Simulation summary

gas-phase reaction AsH2(CF3) → AsH2 + CF3
functional: CCSD(T)//PBE0-D3(BJ)
bond strength as the dissociation enthalpy at T = 298 K: 265.2 kJ mol⁻¹